Simulation summary

HSE06 ΔSCF on r²SCAN+rVV10 geometries gives an F atom (bonded to Ta, and to Hf of the surface; F-Ta 2.05 Å, F-surface Hf 2.13 Å) of intact adsorbed TaF5 on hydroxylated m-HfO2(-111) with terminal and bridging OH coverages of 2.3 and 2.3 nm⁻² (coverage 0.76 × 10¹⁴ cm⁻²) (remark: not checked against measurements; partly dissociated, with a bond stretched by over 18%; a bond of the surface opens) a F 1s chemical shift referenced to gas-phase TaF5, mean of 5 F bonded to Ta of -2.32 eV. r²SCAN ΔSCF on r²SCAN+rVV10 geometries gives an F atom (in F4Mo; bonded to Mo, and to Al of the surface; F-Mo 2.24 Å, F-surface Al 1.78 Å) of reacted MoF6 (split into F4Mo (on Al and N) and 2 × F (on Al)) on clean AlN(10-10) (coverage 1.08 × 10¹⁴ cm⁻²) (remark: not checked against measurements; other products may be lower) a F 1s core-level shift (CLS) from the line of F bound to Mo in gas-phase MoF6 of -2.75 eV, an initial-state contribution to the F 1s core-level shift relative to F bonded to Mo in gas-phase MoF6 of -1.87 eV and a screening contribution to the F 1s binding energy shift with respect to F bound to Mo in gaseous MoF6 of -0.88 eV.